[r²SCAN+D3(BJ)] Ta2Nb2MoSe10 [R3m, #160], V_Se⁰ (site 2 of 10), 45-atom simulation cell: electronic DOS in a window of about ±0.4 eV centered on the Fermi energy = 0.526 states/eV per atom
[PBEsol] ScNbAs [P4/nmm], Ti substituting for Sc, 1 in 8: electronic DOS in a window of about ±0.4 eV centered on the Fermi energy = 0.596 states/eV per atom
[r2SCAN] Sr2Rh4AgSn3 [P-4m2, #115]: electronic DOS in a window of about ±0.4 eV centered on the Fermi energy = 0.430 states/eV per atom
[r2SCAN] Hf6C5 [R-3m, #166], V_C⁰ (5-fold site), 33-atom simulation cell: electronic DOS in a window of about ±0.4 eV centered on the Fermi energy = 0.329 states/eV per atom
[HSE06] MoCoNi2Si5 [I-4m2, #119]: electronic DOS in a window of about ±0.4 eV centered on the Fermi energy = 0.286 states/eV per atom
[HISS] Rh3P2 [C222, #21], S_P, 1-in-12 replacement: electronic DOS in a window of about ±0.4 eV centered on the Fermi energy = 0.291 states/eV per atom
[HSE06] ScZr9In2 [P4/mmm, #123], Pb_In, 1-in-4 replacement: electronic DOS in a window of about ±0.4 eV centered on the Fermi energy = 0.847 states/eV per atom
[HSE06] SrCa2YSe4 [P2/m, #10], V_Sr⁰, 32-atom simulation cell: electronic DOS in a window of about ±0.4 eV centered on the Fermi energy = 0.187 states/eV per atom
[vdW-DF3-opt2] Y3IrAl3SnGe [P3, #143], C_i⁰, 27-atom simulation cell: electronic DOS in a window of about ±0.4 eV centered on the Fermi energy = 0.354 states/eV per atom
[PBEsol] Zr4AlN2 [Cmcm, #63], P_N, x_P = 12.5%: electronic DOS in a window of about ±0.4 eV centered on the Fermi energy = 0.426 states/eV per atom
[r²SCAN+SOC] NbMo3Se6Te2 [P3m1, #156], I_Te (site 1 of 2), 1-in-8 replacement: electronic DOS in a window of about ±0.4 eV centered on the Fermi energy = 0.333 states/eV per atom
[PBEsol] RhCo8 [I4/mmm, #139] (remark: doubtful): electronic DOS in a window of about ±0.4 eV centered on the Fermi energy = 1.232 states/eV per atom
[r2SCAN] LaCoIn5 [P4/mmm, #123], Sr_La, 1-in-4 replacement: electronic DOS in a window of about ±0.4 eV centered on the Fermi energy = 0.427 states/eV per atom
[r²SCAN-L] titanium sesquioxide [Immm, #71], Zr_Ti, x_Zr = 25%: electronic DOS in a window of about ±0.4 eV centered on the Fermi energy = 0.564 states/eV per atom
[PBEsol] VMo5Ge2 [P-4m2, #115], neutral vanadium-on-Mo antisite defect (next to 4 Ge, 8 Mo and 2 V), 32-atom simulation cell: electronic DOS in a window of about ±0.4 eV centered on the Fermi energy = 0.509 states/eV per atom
[rVV10] Cr3Si [Pm-3n], Ag substituting for Si, 1 in 8: electronic DOS in a window of about ±0.4 eV centered on the Fermi energy = 0.708 states/eV per atom